Computed values

Cd2ZnS3 in P3m1, #156 was studied in DFT-HSE06, where its calculated E_g^dir equals 2.316 eV.

Cd2Zn2SeTe3 in R3m, #160 was studied in SCAN, where its calculated E_g^dir equals 0.487 eV.

MgCd3O4 in P-43m, #215 (uniaxial strain ∥ [110]: +0.75%) was studied in DFT-HSE06, where its calculated E_g^dir equals 1.808 eV, its strain energy equals 0.197 meV per atom and its uniaxial stress (tension positive) equals 0.557 GPa.

Cs3F2Br in P-3m1 was studied in DFT-HSE06, where its calculated E_g^dir equals 5.417 eV.

CdSe in R3m, #160 (cell parameters taken from CdS) was studied in TASK, where its calculated E_g^dir equals 2.332 eV. Experiment gives CdSe (P63mc) a band gap of 1.75 eV (n-type).

Within HISS, Cu2HgSnS2Te2 in Fmm2, #42 (remark: doubtful) is found to have a calculated E_g^dir of 0.772 eV.

Al2NP in P3m1, #156 (+1% (0001) biaxial strain, out-of-plane dimension fixed) was studied in DFT-HSE06, where its calculated E_g^dir equals 0.722 eV.

Within DFT-PBEsol, CaLa2ZrO6 in R-3, #148 is found to have a calculated E_g^dir of 4.226 eV.

CdZnS2 in P3m1 (+1% biaxial strain in the (0001) plane) was studied in DD-PBE0, where its calculated E_g^dir equals 2.520 eV.

Within HSE06+D3, Li2HfCl6 in R-3, #148 (uniaxial strain ∥ [11-20]: -1%) is found to have a calculated E_g^dir of 5.705 eV, a strain energy of 0.382 meV per atom and a uniaxial stress (tension positive) of -0.436 GPa.

Within GW (G₀W₀@HSE06), ScInSe2 in P63/mmc, #194 (+2% (0001) biaxial strain, out-of-plane dimension fixed) is found to have a calculated E_g^dir of 2.267 eV.

Ag2CaSnCl6 in R3, #146 was studied in DFT-HSE06, where its calculated E_g^dir equals 4.538 eV, its isotropic shear modulus μ (Hill approximation) equals 6.95 GPa, its Young's modulus (Voigt–Reuss–Hill average) equals 19.26 GPa, its elastic stiffness coefficient c11 equals 38.56 GPa, its elastic stiffness coefficient c12 equals 23.95 GPa and its elastic stiffness coefficient c13 equals 23.67 GPa.

Within HISS, Ca4NSbTe in Cmcm, #63 is found to have a calculated E_g^dir of 2.114 eV.

KAg3ZrSe4 in P-43m, #215 was studied in DFT-HSE06, where its calculated E_g^dir equals 2.832 eV.

4H-SnSe2 in P63mc, #186 was studied in DFT-HSE06, where its calculated E_g^dir equals 1.408 eV. Experiment gives SnSe2 (CdI2 type, P-3m1) a smallest direct gap of 1.62 eV (single crystal, 300 K, forbidden direct transitions, optical absorption edge).

Within DSH, Al3PAs2 in P3m1, #156 (+2% [1-100] uniaxial strain, lateral dimensions fixed) is found to have a calculated E_g^dir of 2.896 eV.